According to LDA, layered hexagonal ZnO, held flat (under no external stress) has a lattice constant a of 3.371 Å and a lattice constant c of 4.422 Å. At the PBEsol level, the open ledge with line direction [11-2] on the (111)-oriented surface of aluminum (space group Fm-3m) (obtained from the unreconstructed stepped (465) surface with single-layer steps and 14.2 Å terraces) (remark: such dipoles came out smaller than the few measured ones) shows a step dipole moment per period (positive if it lowers the work function) of -0.102 D. At the rev-vdW-DF2 on r²SCAN+rVV10 geometries level, the reaction S-S + HF → S-F + H-S of one molecule with one S-S bond in a-GeS2 (at one 2.05 Å bond picked for a low transition state and as typical, with the attacked S bonded to 1 S and 1 Ge, and the leaving S to 1 S and 1 Ge at an angle of 100° to the bond) (remark: not checked against measurements; a learned potential made the glass) shows an energy of the molecule beside the bond before it reacts (relative to the free gas and the empty glass) of -0.32 eV. At the r²SCAN+rVV10 level, an m-HfO2 (-111) slab in vacuum (P21/c, 6 cation layers) (bare, doped with 1 Al for Hf and 1 F for O per 44 Å² cell, dopants in the middle layers) (remark: not checked against measurements) shows a solution energy (taking up corundum and HF and giving off monoclinic HfO2 and H2O) of 0.491 eV per Al and a magnitude of the change on doping in the vacuum-level step of 0.07 eV. According to harmonic transition-state theory on rev-vdW-DF2, the reaction MoCp2* + H* → Mo(Cp)* + CpH* on Mo(111) (remark: this method missed its lab check on barriers; the saddle is only one stage's, and another may be higher; DFT didn't follow the whole path) has a log10 of the forward rate constant in s⁻¹ (200 °C, per site at unit coverages) of -1.8, a log10 of the forward rate constant in s⁻¹ (300 °C, per site at unit coverages) of 0.8, a log10 of the forward rate constant in s⁻¹ (400 °C, per site at unit coverages) of 2.6 and a log10 of the backward rate constant in s⁻¹ (300 °C, per site at unit coverages) of 2.0. At the LAK on r²SCAN geometries level, a Zn atom (neighbours O at 1.93, 1.95 and 1.96 Å; H at 1.68 Å; nearest metal Zn at 2.89 Å; 1.68 Å from the defect) at interstitial H (charge 0; as H on metal; nearest metals Zn at 1.7 Å, Zn at 1.9 Å, Ga at 2.9 Å, Zn at 3.6 Å and Ga at 3.7 Å) in a-GaZnO (Ga:Zn = 1:2) (remark: a learned potential made the glass; the structure isn't a minimum in HSE06; the isotropic part lacks core polarization; this form is never the stable one in HSE06) shows an isotropic ⁶⁷Zn hyperfine coupling of -54.0 MHz, a principal ⁶⁷Zn hyperfine value (smallest in size) of -37.4 MHz, a principal ⁶⁷Zn hyperfine value (middle in size) of -49.0 MHz and a principal ⁶⁷Zn hyperfine value (largest in size) of -75.5 MHz. According to r²SCAN+rVV10, the reaction O-H* + Mo(PhEt)2 → O-Mo(PhEt)(PhEt·H)* (Mo(PhEt)2 = bis(ethylbenzene)molybdenum) at a full inhibitor layer of acetic acid (bound by AcOH + OH* → C2H3O2* + H2O; 3.4 per nm²), less one molecule per cell, on non-crystalline SiO2 with 4.1 surface OH groups per square nanometer (1.45 nm² supercell) (remark: not checked against measurements; one patch of a glass that a learned potential made; the slab has a lower form) has a reaction energy (from the separated reactants to the adsorbed products) of 0.68 eV. According to optB88-vdW//rev-vdW-DF2, CH3NC(CH2)N adsorbed on Al-terminated RuAl(100) (remark: the same calculation in rev-vdW-DF2 missed its lab check) has a formation energy (against CH4(g), NH3(g) and H2(g)) of 1.70 eV. At the r2SCAN level, Cd_Cu at the ESF on the (111) plane in copper (space group Fm-3m) shows a Bader charge of Cd (on the site nearest the fault plane) of 0.19 e, a distance from Cd to its nearest atom (on the site nearest the fault plane) of 2.599 Å, a Bader charge of Cd (far from the fault) of 0.19 e, a distance from Cd to its nearest atom (far from the fault) of 2.598 Å and a relaxation volume (far from the fault) of 8.5 Å³. According to HSE06 on r²SCAN geometries, a Zn atom (bonded to 4 O; 3.08 Å from the defect) at an O vacancy holding one H (charge -1; as H on metal; the missing O was bonded to 1 In, 1 Ga and 1 Zn; nearest metals Ga at 1.4 Å, In at 1.8 Å, Zn at 2.2 Å, In at 3.2 Å and Zn at 3.3 Å) in amorphous InGaZnO_x (In/Ga/Zn molar ratio 4/2/3) (remark: such values missed their lab check; a learned potential made the glass; it may ionize in a larger cell; metals trap two of the electrons, and in HSE06 such forms are almost never as stable as charge +1; the sign means little, as η is near 1) has a quadrupole coupling C_Q of ⁶⁷Zn of 29.4 MHz. At the transition-state theory on r²SCAN+rVV10 level, the reaction RuCp2 → C10H9Ru* + H* (by C-H scission; RuCp2 = bis(cyclopentadienyl)ruthenium) at a full inhibitor layer of (dimethylamino)trimethylsilane (bound by SiMe3(NMe2) → SiC5H14N* + ½ H2; 1.9 per nm²) on bare Ru(0001) surface (A = 1.57 nm², P = 10 Pa) (remark: not checked against measurements; an unconfirmed saddle; assumes that the H is carried off; the inhibitors move aside, over an unknown barrier; with estimated vibrations) shows a log10 of the net rate per site in s⁻¹, ignoring competing reactions (150 °C) of 4.2, a log10 of the net rate per site in s⁻¹, ignoring competing reactions (250 °C) of 4.2 and a log10 of the net rate per site in s⁻¹, ignoring competing reactions (350 °C) of 4.0. According to r2SCAN, fluorine interstitial (F_i) in a-InGaZnO4 quenched at a rate of 270 K/ps (at a site where it rests at charge -1 as a fluoride ion, with F bonded to Zn at 2.05 Å, Ga at 2.16 Å, In at 2.25 Å, Fermi level at the conduction band minimum, against ½F2) (remark: a learned potential made the glass; not checked against measurements; one site in one model) has a formation energy (charge -1) of -3.81 eV. At the r²SCAN on HSE06 geometries level, Cu(Zr) in monoclinic zirconia (space group P2_1/c) (charge +2, spin 3/2, about C1 symmetry, nucleus: Zr with 7 O at 2.04 to 2.36 Å, 2.36 Å from the atom with the most spin) (remark: not checked against measurements; a lower, rearranged state exists; the ground state is unsure) shows a quadrupole coupling eQVzz/h of ⁹¹Zr of -33.9 MHz. According to binary-encounter-Bethe (BEB) theory on Hartree-Fock orbitals with an ωB97M-V threshold, gaseous Ga(SH)3 (name: tris(sulfanyl)gallium) (remark: not checked against measurements) has a total electron-impact ionization cross section at 10 eV of 0.0175 Å², a total electron-impact ionization cross section at 12 eV of 0.875 Å², a total electron-impact ionization cross section at 15 eV of 2.99 Å², a total electron-impact ionization cross section at 20 eV of 6.60 Å², a total electron-impact ionization cross section at 30 eV of 10.9 Å² and a total electron-impact ionization cross section at 50 eV of 14.0 Å². At the r²SCAN+rVV10 on rescaled PBEsol geometries level, the step along [011] on the Al-ended (100) surface of NiAl (space group Pm-3m) (unreconstructed, one layer high, from the vicinal (6 -1 1) surface with terraces 12.2 Å wide, third lowest-energy edge termination in PBEsol at midway chemical potentials, whose least coordinated atom is Al with 4 neighbours, with 1 more Al atom per period than the crystal and its terraces would have) (remark: run without spin, though a magnetic state lies lower; rough, as it depends on the slab's thickness; such dipoles came out smaller than the few measured ones) shows a step dipole moment per period (positive if it lowers the work function) of -0.228 D. At the PBE0-D3(BJ)//ωB97X-D3(BJ) level, gaseous GaCl3(NHMe2) (name: trichloro(dimethylamine)gallium) (remark: not checked against measurements) shows a vertical ionization energy of 10.37 eV, an adiabatic ionization energy (the cation is in loosely held pieces) of 9.19 eV, an adiabatic electron affinity of 0.62 eV and an anion vertical detachment energy of 2.39 eV. At the r²SCAN-D4//ωB97X-D3(BJ) level, the gas-phase dissociative ionization e⁻ + OsOCl3 → OsCl3 + O⁺ + 2 e⁻ (remark: not checked against measurements) shows a thermochemical threshold energy at 0 K of 19.12 eV. According to RPBE, the symmetric Σ13 (431) [-111] tilt boundary in BCC tungsten (remark: not checked against measurements) has a work of separation of 4.35 J/m². According to B2GP-PLYP-D3(BJ)//ωB97X-D3(BJ), the gas-phase dissociative electron attachment e⁻ + AlMe2(O2CH) → AlMe2⁻ + O2CH (remark: not checked against measurements) has a thermochemical threshold energy at 0 K of 5.33 eV. According to PBEsol ΔSCF on r²SCAN+rVV10 geometries, a Cl atom (in Cl3Hf; bonded to Hf) of reacted HfCl4 (split into Cl3Hf (on Hf and O) and Cl (on Hf)) on HfO2(-111) (monoclinic, hydroxylated, 2.3 terminal OH nm⁻² + 2.3 bridging OH nm⁻²) (surface concentration Γ = 0.76 nm⁻²) (remark: its lab check passed, but had no case like this; other products may be lower) has a core-level Cl 2p3/2 binding energy (from the vacuum level of the adsorbate-free surface, calibrated to one measured line) of 203.43 eV. At the B2GP-PLYP-D3(BJ)//ωB97X-D3(BJ) level, the gas-phase dissociative ionization e⁻ + S(OH)(OiPr) → S(OiPr) + OH⁺ + 2 e⁻ (remark: not checked against measurements) shows a thermochemical threshold energy at 0 K of 15.90 eV. At the rev-vdW-DF2 with HSE06 band edges level, Y(As) in monoclinic arsenic triselenide (4e site, 3 × Se at avg. 2.42 Å, all Δμ = 0 vs. the pure elements) (remark: not converged with the cell's size; not checked against measurements) shows a formation energy with Fermi level in mid gap of -3.52 eV and a most stable charge with Fermi level in mid gap of 0.00 e. According to RPBE on rescaled rev-vdW-DF2 geometries, substitutional Ru at a top-layer Si site of the Si-terminated Mo3Si(110) surface (remark: the same calculation in rev-vdW-DF2 missed its lab check on pure metals) has a substitution energy (Ru taken from solid Ru, Si returned to solid Si) of 2.19 eV and a segregation energy (from the like site 3.2 Å deep, negative if this site is favored) of 0.50 eV. According to r²SCAN+rVV10 on rev-vdW-DF2 geometries, an ordered monolayer of the thiol C11H24S (R-SH → RS* + ½ H2, R = undecyl) on pristine Co(0001) (5.44 × 10¹⁴ molecules/cm², 2 per cell) (remark: not checked against measurements) has a reaction energy per molecule (from the uncoated surface and the gas, negative if favourable) of -2.62 eV and a work function of the uncoated surface of 5.12 eV. At the r²SCAN on HSE06 geometries level, F on O's site next to N on O's site in bixbyite In2O3 (space group Ia-3) (charge +1, spin 1/2, about C1 symmetry, nucleus: In with 5 O at 2.17 to 2.21 Å and 1 N at 2.21 Å, 2.21 Å from the atom with the most spin) (remark: the isotropic part lacks core polarization) shows an isotropic ¹¹⁵In hyperfine coupling a of -160 MHz and an axial ¹¹⁵In hyperfine coupling b (A∥ = a + 2b) of -2.34 MHz. At the rev-vdW-DF2 level, dissociation of adsorbed HCHO into HCO* and H* on Al-terminated Al3Ti(110) shows a C-H distance in the transition state (breaking bond) of 1.76 Å, a magnitude of the transition state's imaginary frequency (rigid slab) of 723 cm-1, a net Bader charge on the adsorbate in the transition state of -2.24 e and a zero-point correction to the forward barrier of -0.21 eV. According to rev-vdW-DF2, a 6-atom Sb cluster on bare GaN(10-10) (lowest form found, unreacted with the surface) (remark: the same calculation in r2SCAN+rVV10 missed its lab check; a larger cell may hold a lower, longer shape) has a binding energy per atom against isolated adatoms (positive if bound) of 0.94 eV, an energy to detach one atom as an isolated adatom of 0.55 eV, a binding energy per atom against free atoms (positive if bound) of 3.38 eV, an energy to split into adsorbed clusters of 4 and 2 atoms of 0.11 eV and an energy to split into adsorbed clusters of 3 and 3 atoms of 1.55 eV. According to PBEsol, AuSn2 (space group Pbca) (relaxed using the r2SCAN functional, a the shortest axis and c the longest) has a ballistic conductance per area (across the (001) plane) of 0.257 ×10¹⁵ S/m², a ballistic conductance per area (across the (100) plane) of 0.341 ×10¹⁵ S/m², a ballistic conductance per area (across the (010) plane) of 0.338 ×10¹⁵ S/m², a ballistic conductance per area (across the (110) plane) of 0.342 ×10¹⁵ S/m², a ballistic conductance per area (across the (101) plane) of 0.328 ×10¹⁵ S/m² and a ballistic conductance per area (across the (011) plane) of 0.318 ×10¹⁵ S/m². According to HSE06 + Boltzmann transport with a constant mean free path, NbIr (space group P4/mmm) (r2SCAN lattice parameters and atomic positions) (remark: the same calculation in r2SCAN missed its lab check; the lattice has imaginary phonons at 295 K in one or more functionals) has an apparent carrier density from the size of the mean Hall coefficient at 295 K of 8.64 ×10²² cm⁻³ and a Hall mobility at 295 K per nm of mean free path of 1.20 cm²/(V s). According to r2SCAN, an O vacancy (charge +1; the missing O was bonded to 1 In, 1 Ga and 1 Zn; nearest metals Zn at 1.7 Å, Ga at 2.0 Å, In at 2.2 Å, Ga at 2.8 Å and Zn at 3.5 Å) in amorphous InGaZnO_x (In/Ga/Zn molar ratio 2/1/1) (remark: not checked against measurements; a learned potential made the glass; it may ionize in a larger cell; this form is never the stable one in HSE06) has a standard deviation of the whole ESR pattern from In, Ga and H hyperfine splittings of 50.3 mT, a standard deviation of the whole ESR pattern from In, Ga and H hyperfine splittings (without the nucleus that adds most) of 12.9 mT and a participation ratio of the spin (as a share of a cell of about 170 atoms) of 0.058. At the HSE06 on r²SCAN+rVV10 geometries level, polar orthorhombic (Pca2_1) Hf0.5Zr0.5O2, Ca on 3.12% of cation sites, compensating O vacancies on 1.56% of O sites, uncompensated O vacancies on 1.56% of O sites (zero stress, one Zr16Hf15CaO62 SQS supercell, coherent switching, oxygen moving across the cation planes, Pbcm pathway) (remark: not checked against measurements) shows a switching barrier of 178.5 meV per formula unit. According to CCSD(T)//ωB97X-D3(BJ), gaseous MgClBr (name: bromochloromagnesium) has a vertical ionization energy of 10.96 eV.